First-principles data

| formula | space group | functional | remark | result |
|---|---|---|---|---|
| monoclinic As2TeSe2 | C2/m, #12 | r2SCAN + spin-orbit coupling | The undoped crystal's own electrons and holes change the coefficient by 10 μV/K or more up to 10¹⁸ per cm³ at 600 K and up to 10¹⁹ at 900 K, and the second set's often at heavier doping and lower temperature too. Those values, of which some even have their sign reversed, hang on the gap, and on giving electrons and holes the same relaxation time. r2SCAN usually makes a gap too narrow. HSE06 gives these bands a gap of 0.91 eV | intrinsic conductivity normalised by the scattering time τ along the axis of highest σ at 300 K 1.2e-05 ×10¹⁸ per Ω m s; undoped σ/τ along the second-best conducting axis at 300 K 8.3e-06 ×10¹⁸ per Ω m s |
| rhombohedral ZnAl4As4Se | R3m, #160 | HSE06 + spin-orbit coupling | - | intrinsic σ/τ along the a axis at 900 K 2.5e-05 ×10¹⁸ per Ω m s; undoped electrical conductivity over relaxation time along the c axis at 900 K 9.3e-06 ×10¹⁸ per Ω m s |
| Ca2Ga2Se2S3 | P-3m1 | HSE06 + spin-orbit coupling | - | intrinsic σ/τ along the a axis at 900 K 8.5e-05 ×10¹⁸ per Ω m s; undoped electrical conductivity over relaxation time along the c axis at 900 K 8.8e-06 ×10¹⁸ per Ω m s |
| rhombohedral Al2CO | R-3m, #166 | r2SCAN + spin-orbit coupling | The undoped crystal's own electrons and holes change the coefficient by 10 μV/K or more up to 10¹⁸ per cm³ at 900 K, and the second set's often at heavier doping and lower temperature too. Those values hang on the gap, and on giving electrons and holes the same relaxation time. r2SCAN usually makes a gap too narrow. HSE06 gives these bands a gap of 1.76 eV | electrical conductivity per relaxation time σ/τ of the undoped material at 600 K 5.8e-05 ×10¹⁸ per Ω m s |
| orthorhombic SnS | Pnma, #62 | HSE06 + spin-orbit coupling | - | electrical conductivity per relaxation time σ/τ of the undoped material at 300 K 4.7e-06 ×10¹⁸ per Ω m s |
| Ba2BiInO6 | Fm-3m | HSE06 + spin-orbit coupling | - | electrical conductivity per relaxation time σ/τ of the undoped material at 600 K 0.0020 ×10¹⁸ per Ω m s; electrical conductivity per relaxation time σ/τ of the undoped material at 900 K 0.066 ×10¹⁸ per Ω m s |
| trigonal MoSeS | P-3m1, #164 | HSE06 + spin-orbit coupling | - | undoped electrical conductivity over relaxation time along the c axis at 600 K 2.1e-05 ×10¹⁸ per Ω m s |
| triclinic Ba4Si2Te5Se3 | P1, #1 | HSE06 + spin-orbit coupling | - | electrical conductivity per relaxation time σ/τ of the undoped material at 900 K 2.1e-05 ×10¹⁸ per Ω m s |